Simulation summary

NiSi/Si(111) Schottky contact, with Ge segregated at the interface
functional: r²SCAN with HSE06 band edges
remark: this method failed its lab check
Schottky barrier Φ_n: 0.60 eV
Schottky barrier Φ_p: 0.52 eV

CaPb3/AlSb(001) Schottky contact
functional: r²SCAN with HSE06 band edges
remark: this method failed its lab check
Schottky barrier Φ_n: 0.60 eV
Schottky barrier Φ_p: 0.97 eV

HfO2(010) (Pbca) with a Bi2Ru2O7(100) overlayer
functional: r²SCAN+rVV10 with HSE06 band edges
remark: this method failed a lab check: a barrier's change between two metals on one substrate
Schottky barrier Φ_n: 2.53 eV
Schottky barrier Φ_p: 3.48 eV

NbNi3/AlN(0001) Schottky contact
functional: r²SCAN with HSE06 band edges
remark: this method failed its lab check
Schottky barrier Φ_n: 2.88 eV
Schottky barrier Φ_p: 2.73 eV

Bi(0001)/monolayer h-BN contact
functional: r²SCAN+rVV10 with HSE06 band edges
Schottky barrier Φ_n: 2.811 eV
Schottky barrier Φ_p: 2.81 eV

ScNi/AlP(110) Schottky contact
functional: r²SCAN with HSE06 band edges
remark: this method failed its lab check
Schottky barrier Φ_n: 0.45 eV
Schottky barrier Φ_p: 1.81 eV

Er3Si5/6H-SiC(0001) Schottky contact
functional: r²SCAN with HSE06 band edges
remark: this method failed its lab check; 4f levels left out
Schottky barrier Φ_n: 1.43 eV
Schottky barrier Φ_p: 1.48 eV

AuIn2/3C-SiC(100) Schottky contact
functional: r²SCAN with HSE06 band edges
remark: this method failed its lab check
Schottky barrier Φ_n: 0.44 eV
Schottky barrier Φ_p: 1.78 eV

Fd-3m SrPd2(111) on P-6m2 GaSe(0001)
functional: r²SCAN+rVV10 with HSE06 band edges
remark: this method failed a lab check: a barrier's change between two metals on one substrate
Schottky barrier Φ_n: 0.16 eV
Schottky barrier Φ_p: 1.62 eV

a-La0.7Si0.3O1.65/monolayer MoSe2 heterojunction
functional: r²SCAN with hybrid band edges
remark: a learned potential made the glass; this method failed its lab check
conduction-band offset (La0.7Si0.3O1.65 minus MoSe2): 3.182 eV
valence-band offset (MoSe2 minus La0.7Si0.3O1.65): 1.05 eV

Mg(0001)/MgO(001) (rock salt type) interface
functional: r²SCAN+rVV10 with HSE06 band edges
Schottky barrier Φ_n: 2.84 eV

SnSe2(0001) with a LuPd(110) overlayer
functional: r²SCAN+rVV10 with HSE06 band edges
remark: this method failed a lab check: a barrier's change between two metals on one substrate
Schottky barrier Φ_n: 0.34 eV
Schottky barrier Φ_p: 0.93 eV

rhombohedral MoS2(0001) with a TaTe4(100) overlayer
functional: r²SCAN+rVV10 with HSE06 band edges
remark: this method failed a lab check: a barrier's change between two metals on one substrate
Schottky barrier Φ_n: 0.68 eV
Schottky barrier Φ_p: 0.73 eV

ZrSi2/F-terminated diamond(110) Schottky contact
functional: r²SCAN with HSE06 band edges
remark: this method failed its lab check
Schottky barrier Φ_n: 0.30 eV
Schottky barrier Φ_p: 4.99 eV

Y2C/SiGe(110) Schottky contact
functional: r²SCAN with HSE06 band edges
remark: this method failed its lab check
Schottky barrier Φ_n: 0.60 eV
Schottky barrier Φ_p: 0.43 eV

α-FeSi2/AlN(000-1) Schottky contact
functional: r²SCAN with HSE06 band edges
remark: this method failed its lab check
Schottky barrier Φ_n: 0.51 eV
Schottky barrier Φ_p: 5.10 eV

TaSi2/Si(111) Schottky contact, with Pd segregated at the interface
functional: r²SCAN with HSE06 band edges
remark: this method failed its lab check
Schottky barrier Φ_n: 0.68 eV
Schottky barrier Φ_p: 0.44 eV

a-Sm0.6Y0.4O1.5/GaN heterojunction
functional: r²SCAN with hybrid band edges
remark: a learned potential made the glass; this method failed a lab check: barrier for electrons; 4f levels left out
conduction-band offset (Sm0.6Y0.4O1.5 minus GaN): 1.165 eV

Pnma TiSi(110) on P63/mmc K3Sb(10-11)
functional: r²SCAN+rVV10 with HSE06 band edges
remark: this method failed a lab check: a barrier's change between two metals on one substrate
Schottky barrier Φ_n: -0.15 eV
Schottky barrier Φ_p: 1.02 eV

Os(0001) on YPO4(100) (zircon structure)
functional: r²SCAN+rVV10 with HSE06 band edges
Schottky barrier Φ_n: 3.93 eV

MoSi2/Si(110) Schottky contact, with Ba segregated at the interface
functional: r²SCAN with HSE06 band edges
remark: this method failed its lab check
Schottky barrier Φ_n: 0.41 eV
Schottky barrier Φ_p: 0.71 eV

SnSe(100) (Pnma) with a NiGe(101) overlayer
functional: r²SCAN+rVV10 with HSE06 band edges
remark: this method failed a lab check: a barrier's change between two metals on one substrate
Schottky barrier Φ_n: 0.30 eV
Schottky barrier Φ_p: 0.68 eV

P63/mmc Ti3SiC2(10-12) on I4/mmm Ba2ZrO4(001)
functional: r²SCAN+rVV10 with HSE06 band edges
remark: this method failed a lab check: a barrier's change between two metals on one substrate
Schottky barrier Φ_n: 1.08 eV
Schottky barrier Φ_p: 3.53 eV

GaAs(110) with a HfN(100) overlayer
functional: r²SCAN+rVV10 with HSE06 band edges
remark: this method failed a lab check: a barrier's change between two metals on one substrate
Schottky barrier Φ_n: 1.21 eV
Schottky barrier Φ_p: 0.10 eV